RPBE on r2SCAN geometries run on Pd2Si (P-62m), dissolved Zr, rich limits set by the pure elements or spontaneous vacancies, ignoring other compounds (remark: the same calculation in r2SCAN missed its lab check; this route is in doubt) finished: equilibrium activation energy of diffusion by Pd vacancies, from its most stable site (Pd-rich) = 3.87 eV, equilibrium activation energy of diffusion by Pd vacancies, from its most stable site (Si-rich) = 1.64 eV